With PBEsol, we obtain for Sc2CoSiGe (C2/m, No. 12) a density of states within about 0.2 eV of the Fermi level of 0.635 states/eV per atom. Calculations on intermetallic UPb (Pm-3m, No. 221) with PBEsol+SOC yield a density of states within about 0.2 eV of the Fermi level of 2.836 states/eV per atom, a largest spin moment on one atom of 2.476 μB and a largest orbital moment on one atom, in size of 2.530 μB. With SCAN, we obtain for intermetallic TiGa3 (Pm-3m, No. 221) (in the TiAl3 lattice) a density of states within about 0.2 eV of the Fermi level of 0.532 states/eV per atom and a mean Fermi velocity of 5.859 10⁵ m/s. With HSE06, we obtain for Co4Hf2Si3Ge (Amm2, No. 38) a density of states within about 0.2 eV of the Fermi level of 0.298 states/eV per atom. Calculations on Rb2CuNiCl6 (P-3m1) with r2SCAN (remark: doubtful) yield a density of states within about 0.2 eV of the Fermi level of 0.471 states/eV per atom and a spin polarisation near the Fermi level of -99.99 %. Calculations on In3Te2 (R-3m) (at 2 GPa) with TASK yield a density of states within about 0.2 eV of the Fermi level of 0.271 states/eV per atom. With HSE06, we obtain for intermetallic ScRuZn5 (P4/mmm, No. 123) ((001) in-plane biaxial strain of +1.2%) a density of states within about 0.2 eV of the Fermi level of 0.520 states/eV per atom, an energy relative to the unstrained cell of 1.366 meV/atom and a mean in-plane stress, positive in tension of 1.041 GPa. Calculations on MgZr3N (magnesium zirconium nitride) (Pm-3m, No. 221) with SCAN yield a density of states within about 0.2 eV of the Fermi level of 0.477 states/eV per atom. With LDA, we obtain for MnFeSi2 (P4/mmm) a density of states within about 0.2 eV of the Fermi level of 0.762 states/eV per atom and a mean Fermi velocity of 3.298 10⁵ m/s. Calculations on intermetallic WCo3 (Pm-3n, No. 223) with r2SCAN+SOC yield a density of states within about 0.2 eV of the Fermi level of 0.741 states/eV per atom, a largest spin moment on one atom of 1.144 μB and a largest orbital moment on one atom, in size of 0.093 μB. Calculations on Lu2Mo2C3 (lutetium molybdenum carbide) (C2/m, No. 12) ((001) in-plane biaxial strain of -1.5%) with SCAN yield a density of states within about 0.2 eV of the Fermi level of 0.287 states/eV per atom. Calculations on Cu2ZnPbS2Se2 (P1, No. 1) with r2SCAN yield a density of states within about 0.2 eV of the Fermi level of 0.250 states/eV per atom. Calculations on AgAu3Sn (C2/c) with PBEsol yield a density of states within about 0.2 eV of the Fermi level of 0.286 states/eV per atom. Calculations on Fe5Ge (P-3m1) with LDA yield a density of states within about 0.2 eV of the Fermi level of 0.915 states/eV per atom, a spin polarisation near the Fermi level of -18.90 % and a largest spin moment on one atom of 2.394 μB. Calculations on intermetallic Y2PdMn3In4 (P-4m2, No. 115) with HSE06 yield a density of states within about 0.2 eV of the Fermi level of 0.397 states/eV per atom, a spin polarisation near the Fermi level of -1.70 % and a largest spin moment on one atom of 4.550 μB. Calculations on La2InO2 (lanthanum indium oxide) (I4/mmm, No. 139) ((001) in-plane biaxial strain of -1.6%) with PBEsol (remark: doubtful: the average over energy may be far from the value at the Fermi level itself, and can even change the other way) yield a density of states within about 0.2 eV of the Fermi level of 0.968 states/eV per atom.